We ran DFT-r2SCAN on hydrogen in an interstitial position (Hᵢ) in dinickel silicide (space group #62) (ground-state configuration, H adjacent to 5 Ni and 1 Si) and found that its closest H-Ni contact is 1.63 angstrom, its closest H-Si contact is 1.89 angstrom and its shortest distance from H to any Ni site of the undistorted host lattice is 1.57 angstrom.